Compound, System, Method, Remark, Position of the +1/0 level above the valence-band top of orthorhombic Hf0.5Zr0.5O2 [eV]
near-interface H interstitial in the o-Hf0.5Zr0.5O2(100)/a-SiO2 stack, "d = 2.7 Å from interface 2 into a-SiO2, bonding: 1 O (q = +1), 1 Si + 1 Zr (q = -1)", TASK, one site in one model; one charge is only metastable; the same calculation in HSE06 missed its lab check, 5.89